Simulation summary

clean amorphous InGaZnO4 surface, Cl atom (bonded to Hf, and to In of the surface) of intact adsorbed HfCl4, adsorption density 0.86 nm⁻² by HSE06 ΔSCF on r2SCAN+rVV10 geometries (remark: not checked against measurements; one small patch, and a learned potential made the glass) => ΔBE(Cl 2p3/2) vs. Cl bonded to Hf in HfCl4(g) -1.25 eV
gaseous SnF(OH)2⁺, singlet, cation of: fluorodihydroxotin by ωB97X-D3(BJ) => ZPE 0.790 eV, minimum harmonic frequency ω_min 139 cm^-1, harmonic wavenumber of the highest-frequency mode 3785 cm^-1
gaseous C2F5CN, name: pentafluoropropionitrile by ωB97M-V//ωB97X-D3(BJ) (remark: not checked against measurements) => adiabatic electron affinity EA_ad (pronounced bond stretching in the anion) 0.43 eV, VDE (anion optimizes to a highly stretched structure) 3.07 eV
gas-phase reaction CH3CH(CH3)OH → CH3CHCH2 + H2O by ωB97M(2)//PBE0-D3(BJ) (remark: not checked against measurements) => reaction enthalpy Δ_rH at T = 298 K 57.7 kJ mol⁻¹
α-cristobalite SiO2(101) with 4.9 single silanols per nm², band of the Mo-N stretch of N bonded to two C and Mo (mixed with the rock of CH3 bonded to C; skeletal bend at Mo bonded to three N and O; one mode per cell) at the reacting site after the step O-H* + Mo(NtBu)2(NMe2)2 → O-Mo(NtBu)2(NMe2)* + HNMe2, 1.6 nm² cell by DFT (PBEsol) (remark: such values missed their lab check in r2SCAN+rVV10; the product may have lower forms) => harmonic normal-mode frequency 575 cm^-1
the reaction CH* → C* + H* on Ru(0001) by r2SCAN+rVV10//rev-vdW-DF2 (remark: the same calculation in rev-vdW-DF2 missed its lab check) => activation energy from the adsorbed reactant 0.82 eV
adsorbed CH2CNH on the Ni-terminated (100) surface of δ-Ni2Si (axis convention b < a < c) by RPBE//rev-vdW-DF2 (remark: the same calculation in rev-vdW-DF2 missed its lab check on binding energies) => Gibbs adsorption energy within the harmonic approximation at 200 °C and 10 Pa 0.16 eV, Gibbs adsorption energy within the harmonic approximation at 300 °C and 10 Pa 0.43 eV, Gibbs adsorption energy within the harmonic approximation at 400 °C and 10 Pa 0.71 eV
a free-standing (011) film of 8 cation layers cut from polar orthorhombic (Pca21) ZrO2, polar axis c, at -1.5% biaxial strain, bare, faces named by its polarization as cut by HSE06 on r2SCAN+rVV10 geometries (remark: not checked against measurements) => relative energy of the identically strained bulk counterpart (unstrained monoclinic P21/c bulk taken as zero) 77.4 meV per cation
rutile TiO2 with 2 Ti replaced by Sc and 1 oxygen vacancy in a supercell of 8 formula units, most stable configuration found, fully relaxed cell, orthorhombic Imm2, parent rutile axes with a ≤ b by DFT (PBEsol) (remark: the same calculation in r2SCAN+rVV10 missed its lab check; undoped rutile TiO2 comes out much too soft) => soft-mode frequency along the a axis 216 cm^-1, soft-mode frequency (E ∥ b) 216 cm^-1, frequency of the soft mode polarized along c 258 cm^-1, soft-mode fraction of the ionic dielectric tensor component ε_ion,aa 0.50, soft-mode fraction of the ionic dielectric constant along b 0.50, relative contribution of the soft mode to the lattice dielectric constant along c 0.31
Al(CH3)2F(a) → Al(CH3)2(a) + F(a) on the Mo(110) facet by optB88-vdW//rev-vdW-DF2 (remark: this method puts whole depositions too far uphill; a pose with a barely broken bond is lower) => reaction energy with each species adsorbed separately 0.43 eV
amorphous HfO2 with 6.7 OH per nm², reaction O-H* + HfCp(OMe)3 → O-Hf(C5H5)(OMe)2* + MeOH (HfCp(OMe)3 = (cyclopentadienyl)trimethoxohafnium) at a full inhibitor layer of bis(dimethylamino)dimethylsilane (bound by SiMe2(NMe2)2 + H* → SiC4H12N* + C2H7N; 1.7 per nm²), less one molecule per cell,, 1.19 nm² cell, gas at 10 Pa by transition-state theory on r2SCAN+rVV10 (remark: not checked against measurements; one patch of a glass that a learned potential made; with estimated vibrations) => base-10 logarithm of the per-site net rate in s⁻¹ at 150 °C, assuming no competing reactions 4.1, base-10 logarithm of the per-site net rate in s⁻¹ at 250 °C, assuming no competing reactions 4.1, base-10 logarithm of the per-site net rate in s⁻¹ at 350 °C, assuming no competing reactions 4.0
amorphous Al2O3, one H2 molecule, at one cell's bottleneck, in a ring of 4 Al and 4 O atoms, centred 1.73 Å from the nearest atom of the undisturbed glass, closest contact H to Al 1.83 Å by r2SCAN+rVV10 (remark: not checked against measurements; a learned potential made the glass) => E_TS − E_gas for permeation (TS: highest point of the easiest path through the glass, gas: free-gas reference state) 2.27 eV, overall diffusion barrier along the optimal minimum-energy path (MEP) through the glass, referenced to the lowest-energy site 2.19 eV, change in the permeation barrier due to zero-point motion 0.26 eV
amorphous In-Ga-Zn-O (In:Ga:Zn = 3:1:2), Zn atom (bonded to 4 O; to 5 O without the defect; 3.80 Å from the defect) at interstitial H (charge -1; as H on metal; nearest metals Zn at 1.7 Å, Ga at 1.8 Å, In at 2.6 Å, Ga at 3.2 Å and Zn at 3.2 Å) by r2SCAN meta-GGA (remark: not checked against measurements; a learned potential made the glass; usually not the lowest form at this charge; without the cell's charged background, about 0.2 eV higher per unit of positive charge; with the core hole its sign may differ) => initial-state Zn 1s binding energy relative to the average for zinc in the defect-free film -0.30 eV, Zn 1s binding energy shift without final-state effects, relative to the same atom in the absence of the defect -0.05 eV
gaseous ZrCpH⁻, quartet, anion of: (cyclopentadienyl)hydridozirconium by ωB97M-V//ωB97X-D3(BJ) (remark: the doublet is spin-contaminated, so the true gap may differ much; a ground state's spin is unsure) => relative electronic energy of the doublet state (quartet = 0) -0.03 eV
TiI4 adsorbed on bare cubic TaN(100), distorted, coverage 0.65 per nm², intact by vdW-DF2 (remark: distant slab atoms move, so it may depend on the cell's size; the thin slab distorts; the surface is metastable, as it has a lower form) => shortest interfacial Ti-N bond, adsorbate Ti to substrate N 1.92 Å
amorphous In-Ga-Zn-O (In:Ga:Zn = 3:2:1), O atom (bonded to 2 In and 1 Ga; 2.98 Å from the defect) at interstitial H (charge -1; as a hydroxyl; nearest metals Ga at 2.4 Å, In at 2.8 Å, In at 2.9 Å, In at 3.1 Å and Ga at 3.1 Å) by r2SCAN meta-GGA (remark: not checked against measurements; a learned potential made the glass; metals trap two of the electrons, and in HSE06 such forms are almost never as stable as charge +1; includes a lasting rearrangement of the glass; without the cell's charged background, about 0.2 eV higher per unit of positive charge; with the core hole its sign may differ) => initial-state O 1s binding energy relative to the average for oxygen in the defect-free film -0.06 eV, O 1s binding energy shift without final-state effects, relative to the same atom in the absence of the defect -0.16 eV
amorphous In-Ga oxide (In:Ga = 1:1), In atom (neighbours O at 2.12, 2.14, 2.22, 2.26, 2.29 and 2.40 Å; nearest metal In at 3.08 Å; 4.91 Å from the defect) at an O vacancy (charge +1; the missing O was bonded to 1 In and 2 Ga; nearest metals Ga at 1.7 Å, Ga at 1.8 Å, In at 2.5 Å, In at 3.5 Å and In at 3.8 Å) by LAK on r2SCAN geometries (remark: not checked against measurements; a learned potential made the glass; the isotropic part lacks core polarization; this form is never the stable one in HSE06) => isotropic hyperfine interaction with the indium-115 nucleus 129 MHz, smallest-magnitude principal value of the ¹¹⁵In hyperfine tensor 126 MHz, principal value of A(¹¹⁵In) with the second-largest magnitude 126 MHz, ¹¹⁵In hyperfine coupling tensor principal component (largest in magnitude) 134 MHz
N on O's site in amorphous In-Zn oxide (In:Zn = 1:3), at an O site originally bonded to Zn at 1.92 Å, Zn at 1.96 Å, Zn at 1.99 Å, Zn at 2.02 Å, Fermi level at the conduction band minimum, against ½N2 and ½O2 by DD-PBE0 (remark: a learned potential made the glass; not checked against measurements, and a related check on crystals missed; a single hole may be bound too weakly; one site in one model) => formation energy of the defect in the 0 charge state 4.71 eV
ligand-exchange equilibrium [SiF2(OH)3]⁻ + HF ⇌ [SiF3(OH)2]⁻ + H2O in water by r2SCAN-D4/SMD//B3LYP-D4 with 12 explicit outer waters (remark: not checked against measurements, and ωB97M-V/SMD's mean absolute error on binding constants is 1.8 log units) => log K at 25 °C 3.9
MgO (Fm-3m), Sn on Mg's site, neutral by DFT (PBEsol) => Sn–O interatomic distance (6 closest O neighbours) 2.28 Å, Sn–O bond-stretching force constant (6 nearest O neighbours) 3.5 eV/Å²
diamond cubic Si (Fd-3m), interstitial F, in its lowest form at each charge by HSE06 hybrid DFT => isotropic elastic dipole in charge state -1 with the Fermi level at the VBM (positive for lattice expansion) 3.3 eV
gas-phase reaction BCl2(NMe2) → BHCl2 + MeN=CH2 by PBE0-D3(BJ) (remark: not checked against measurements) => one-step activation enthalpy at 298 K 267.2 kJ mol⁻¹, ΔS^‡ for one step at 298 K, 1 bar 3 J/(mol K)
the gas-phase ion-pair formation e⁻ + SnCl(NMe2) → Sn(NMe2)⁺ + Cl⁻ + e⁻ by PBE0-D3(BJ)//ωB97X-D3(BJ) (remark: not checked against measurements) => thermochemical onset at 0 K 6.94 eV
short-circuited ZrB2(0001)/GaN(0001)/ZrB2(0001) capacitor with a wurtzite film and B-terminated electrodes, 8-cation-plane slab, ZrB2 in the AlB2 structure epitaxially strained to the slab, atomically abrupt contacts, no domain walls by r2SCAN+rVV10 (remark: not checked against measurements) => out-of-plane strain at the film center relative to bulk with the same in-plane lattice parameters 0.0 %, bulk value of the average out-of-plane cation–anion polar shift 0.64 Å